DFT results

Formula  Space group  Case  Method  Remark  Result
gallium phosphide  -  point defect Asᵢ, at the chemical-potential limit giving the lowest formation energy, Δμ(As) = 0 eV (elemental reference)  r2SCAN with HSE06 band edges  a lower state may be missing; the guest may have taken a host atom's site; not checked against measurements  formation energy with Fermi level at valence band top (charge +2) 3.32 eV; formation energy with Fermi level at valence band top (charge +1) 3.44 eV
gaseous pyridazine  -  -  r2SCAN-D4//ωB97X-D3(BJ)  this method's mean absolute error is over its lab check's limit; more diffuse functions might bind the anion more; the ion is at best metastable; a dipole-bound anion wouldn't show in this basis  adiabatic electron affinity 0.08 eV
am-InGaZnO₄  -  O atom (bonded to 1 In, 1 Ga and 1 Zn; 2.98 Å from the defect) at an O vacancy holding one H (charge -1; as H on metal; the missing O was bonded to 1 In, 2 Ga and 1 Zn; nearest metals Zn at 1.8 Å, Ga at 2.2 Å, Ga at 2.4 Å, In at 2.5 Å and Ga at 2.9 Å)  r²SCAN  such values missed their lab check; a learned potential made the glass; it may ionize in a larger cell; metals trap two of the electrons, and in HSE06 such forms are almost never as stable as charge +1; includes a lasting rearrangement of the glass  quadrupole coupling C_Q of ¹⁷O 5.16 MHz; field-gradient asymmetry η 0.51
monoclinic HfO2  P21/c  F on O's site, in its lowest form at each charge  DD-r2SCAN  not checked against measurements  relaxation volume (charge +1, Fermi level at the valence band top) -0.5 Å³; relaxation volume (charge +1, Fermi level at the conduction band bottom) 0.7 Å³; slope of the formation energy with tensile biaxial strain in the (001) plane (charge +1, Fermi level at the valence band top) 12 meV/%; slope of the formation energy with tensile strain under uniaxial stress along [100] (charge +1, Fermi level at the valence band top) 33 meV/%
O-vacancy defect in a-In-Ga-Zn-O of metal composition In:Ga:Zn = 1:1:4 (atomic)  -  -  HISS  a learned potential made the glass; not checked against measurements; in r2SCAN it would probably ionise first at most sites; a larger cell would probably lower r2SCAN's barrier at most sites  standard deviation over sites of the lowest single-hop barrier (charge 0, the vacancy moves) 0.48 eV
the gas-phase dissociative ionization e⁻ + AlOCl2 → AlCl2⁺ + O + 2 e⁻  -  -  CCSD(T)//ωB97X-D3(BJ)  not checked against measurements  thermochemical threshold energy at 0 K 12.38 eV
alpha-quartz GeO2  P3121  As on Ge's site  HSE  the host's gap may be too narrow; this method missed its lab check  transition level above valence band (+1/-1) 4.45 eV; transition level below conduction band (+1/-1) 1.41 eV
H-terminated GaN(0001)-(2×2) with N adatoms  -  reaction H* → H(g) (desorption of a radical) at a surface N adatom, periodic surface cell, 1.05 nm²  r2SCAN+rVV10  -  length of the N-H bond before it breaks 1.02 Å
silicon  -  point defect Ptᵢ, charge +1, spin 1/2, about C2h symmetry, nucleus: Si with 4 Si at 2.34 to 2.36 Å, 2.34 Å from the atom with the most spin, mean of 2 alike  HSE  probably depends on the cell's size  net spin on the atom (in its Voronoi cell) 0.005 electrons; net p spin on the atom (in its PAW sphere) 0.001 electrons; net d spin on the atom (in its PAW sphere) 0.001 electrons
the aqueous cleavage of the Ge-H bond of Ge(GeH3)2(OH)-H (a cluster model of germanium) by HF  -  3 further explicit waters, etchant at 1 mol/L, direct path with no adduct  LC-ωPBE-D3(BJ)/SMD//B3LYP-D4  this method missed its lab check; the change with temperature is unreliable; ωB97M-V's barriers for Ge and SiGe are far above those from measured etch rates  log10 of the Eyring rate per bond in s⁻¹ (80 °C, 1 mol/L of etchant) -8.0
P occupying a single Si vacancy 3.5 Å below the δ-Ni₂Si(100) surface with Ni termination  -  axis convention b < a < c  rev-vdW-DF2  -  height of P above the clean surface's top atoms -3.40 Å; displacement of P from the lattice site 0.14 Å; distance from P to the nearest Ni 2.18 Å; Bader charge of P -0.23 e; largest displacement of a host atom 0.17 Å
otherwise H-covered 4H-SiC(000-1) with bilayer steps  -  band of the Si-H stretch of SiH3 bonded to Si (the higher in wavenumber of 2 such; one mode per cell) at the reacting site after the step SiH4(g) → SiH3* + H* (at an atom of a step's edge and the lower terrace's nearest (bare Si and bare C); with very narrow terraces), supercell cross-section 2.6 nm²  rev-vdW-DF2  the product may have lower forms  mean length of the stretching bonds 1.498 Å
bixbyite indium oxide  -  V_In, In(S₆) site, q = -3, without phonon-carrier scattering, n_def = 1e20 cm⁻³  HSE06 (partly with r2SCAN force constants) + T-matrix and Boltzmann transport  the same calculation in r2SCAN missed its lab check on dopants that give free carriers; the defect's scattering is probably a little low; a lower structure may have been missed; this charge state may not be the stable one  mean phonon-defect scattering rate (0.5 THz) 0.23 ns⁻¹; mean phonon-defect scattering rate (1 THz) 3.7 ns⁻¹; mean phonon-defect scattering rate (1.5 THz) 20 ns⁻¹; mean phonon-defect scattering rate (2 THz) 55 ns⁻¹; mean phonon-defect scattering rate (3 THz) 94 ns⁻¹; mean phonon-defect scattering rate (4 THz) 110 ns⁻¹
Si-rich antiphase boundary on (1 1 1) with displacement vector 1/2[1 0 0] in fluorite CoSi2  -  -  r²SCAN  -  excess volume per area (against the perfect crystal with as many atoms) 0.42 Å; shortest Si-Si distance 2.63 Å; shortest Si-Co distance 2.20 Å; shortest Co-Co distance 3.75 Å
polar Pca2₁ phase of Hf₀.₅Zr₀.₅O₂ with 3.12 cat.% Mg and 3.12 cat.% W  -  stress-free, one Hf₁₅Zr₁₅MgWO₆₄ SQS, monodomain, 1 = long axis, 3 = polarization direction with fluorite as the nonpolar reference  r²SCAN  not checked against measurements  elastic constant C11 325 GPa; elastic constant C22 387 GPa; elastic constant C33 381 GPa; elastic constant C23 122 GPa; elastic constant C13 89 GPa; elastic constant C12 123 GPa
clean Mo(110)  -  MoO2Cl2 adsorbed on a full inhibitor layer of methanesulfonic acid (bound by MeSO3H → CH3SO3* + ½ H2; 5.9 per nm²), less one molecule per cell,, simulation cell cross-section 1.54 nm²  transition-state theory on r2SCAN+rVV10  not checked against measurements; the reference layer relaxed to a lower form; with estimated vibrations  Arrhenius activation energy of molecular desorption (400 °C) 1.23 eV; log10 of the prefactor of molecular desorption in s⁻¹ (400 °C) 18.2; log10 of the rate constant of molecular desorption in s⁻¹ (250 °C) 6.3; log10 of the rate constant of molecular desorption in s⁻¹ (400 °C) 9.0; log10 of the rate constant of molecular desorption in s⁻¹ (550 °C) 10.6